DFT results

A Br substitutional on Se in WMo3S6Se2 (Pmm2) (sublattice concentration 1/4) was studied in r²SCAN+D3(BJ), where its a-axis lattice constant equals 3.200 Å, its lattice constant b equals 12.56 Å, its unit-cell edge length c equals 5.548 Å, its average distance from the impurity site to the 3 nearest atoms equals 2.624 Å and its lattice volume change on a per-atom basis equals 0.143 %.
A neutral Cu vacancy in Cu3Sn (P63/mmc) (24-atom host supercell) was studied in PBEsol, where its mean outward relaxation of the nearest neighbours around the defect equals -0.022 Å and its largest host-atom relaxation distance equals 0.116 Å.
Within PBEsol, MnFe6 (C2/m) (remark: doubtful) is found to have a volume per atom of 10.1 Å³ per atom.
Neutral Ge on the Sn site (site 2 of 2) in SnGe2 (P3m1) (24-atom host supercell) was studied in SCAN, where its electronic density of states near the Fermi level (within about 0.4 eV) equals 0.087 states/eV per atom.
A sheet of In3GaSe4 (Pm) (1 layer) was studied in PBE+D3(BJ) (remark: doubtful), where its ionization potential (IP) equals 6.01 eV.
Within PET-OMat-S (machine-learned potential), a Hf substitutional on Sb in hexagonal Ge2Sb2Te5 (P-3m1) (sublattice concentration 1/8) (remark: doubtful: it includes the strain energy of another functional's geometry) is found to have an energy of substitution of -1.57 eV.
an In2AlSb3(100) slab (I-4m2) (t_film = 6.8 Å) was studied in PBE+D3(BJ), where its EA equals 4.43 eV.
Within HSE06@PBE, a 2D slab of BAs (P-6m2) (layer count 1) is found to have an EA of 3.92 eV.
Within PBE, an In5N2P3(100) slab (Imm2) (t_film = 5.8 Å) (remark: doubtful: it includes the strain energy of another functional's geometry) is found to have an E_surf of 0.68 J/m^2.
A Ge substitutional on Al in zinc-blende AlP (F-43m) (sublattice concentration 1/16) was studied in PBEsol (remark: doubtful), where its net spin magnetisation per cell equals 0.203 μ_B and its maximum local spin moment equals 0.017 μ_B.
a SiGeC2(100) slab (P-4m2) (4.7 Å thick hydrogen-passivated film) was studied in r2SCAN, where its EA equals 1.98 eV.
A Ge substitutional on As in Al2PAs (P-4m2) (sublattice concentration 1/8) was studied in rev-vdW-DF2, where its energy of substitution equals 1.97 eV.